DFT results

Within r²SCAN+rVV10, a rearranged OH-bearing amorphous InGaZnO4 surface at an adsorbed HF coverage of 3.4 nm⁻² (1.16 nm² cell) (remark: a rebuilt layer, which a real surface needn't reach; one patch of a glass that a learned potential made) is found to have a mean Bader charge per added hydrogen atom bonded to 1 O of 0.65 e and an average H–O bond length of added H bonded to 1 O of 1.002 Å.
Within HISS + one-dimensional multiphonon theory with HSE06 coupling, W(i) in Si-I (net spin 1 μB at charge +1 and 0 μB at charge 0) (remark: from an extrapolated curve; other routes probably dominate; such values missed their lab check badly, and real capture can be far faster) is found to have a direct multiphonon-emission cross section for valence-band hole capture at 300 K, q = 0 of 6.2e-21 cm².
Within RPBE//r²SCAN+rVV10, the reaction Si2H6(g) + H* → SiH3* + SiH4(g) (exchange with a surface group; the molecule's Si atom gives one of its own H atoms to the leaving group, and takes the surface's) at a surface Ge atom on H-covered Ge(111) (1.25 nm² cell) (remark: not checked against measurements; a higher saddle may lie on the way) is found to have an activation energy from the adsorbed state of 1.78 eV, a TS energy vs. separated reactants of 1.98 eV, a barrier for the back reaction of the adsorbed products of 2.07 eV and an overall reaction barrier, maximum energy rise from any state to a subsequent state, including product desorption of 1.98 eV.
Within LC-ωPBE-D3(BJ)/SMD//B3LYP-D4 with no outer waters, ligand substitution in aqueous medium ([Hf(OH)4(H2O)2] + C6H8O7 ⇄ [Hf(C6H5O7)(OH)(H2O)3] + 2 H2O) (ligand, in any protonation state: citrate) (remark: not checked against measurements, and ωB97M-V/SMD's mean absolute error on binding constants is 8.1 log units) is found to have a decadic logarithm of Keq at 25 °C of 14.6.
Within rev-vdW-DF2, Ni/Si-terminated NiSi(111) with one Ni atom 4.0 Å below the surface replaced by O (axes b < a < c, O relaxes off the site) (remark: a whole plane shifted sideways, so it may depend on the slab's size) is found to have a vertical position of O above the clean surface's outermost atoms of -4.37 Å, an off-site relaxation distance of oxygen of 1.09 Å, a d_min(O–Si) of 1.77 Å, an AIM atomic charge q_O of -1.70 e and a maximum displacement of the host atoms of 0.29 Å.
the gas-phase reaction Rh(acac)(cod) → Rh(cod) + acac (acac: acetylacetonato, cod: 1,5-cyclooctadiene) was studied in PBE0-D3(BJ), where its Rh-L bond length in the reactant (L = leaving ligand, bound through O) equals 2.040 Å, its total Wiberg-Mayer bond order to the leaving ligand equals 0.68, its QTAIM charge of the leaving ligand in the reactant equals -0.64 e and its electronic dissociation energy to frozen fragments equals 493 kJ mol⁻¹.
An ordered monolayer of the thiol C6H6S (R-SH → RS* + ½ H2, R = phenyl) on pristine Ru(0001) (3.97 molecules per nm², 2 per cell) was studied in rev-vdW-DF2 (remark: this kind of calculation missed its lab check; such tilts were far too large), where its average inclination of the tails to the substrate normal equals 7 degrees.
Within DFT-r2SCAN, a regular Si-Si bond with added H and Cl near the interface of SiO2 on Si(001) (model 2) (1.9 Å into the Si from interface 1) (remark: one site in one model; one charge is only metastable; the same calculation in HSE06 missed its lab check) is found to have an ε(+2/+1) − E_VBM, Si of -0.48 eV, an ε(+2/0) − E_VBM, Si of -1.06 eV and an ε(+1/0) − E_VBM, Si of -1.63 eV.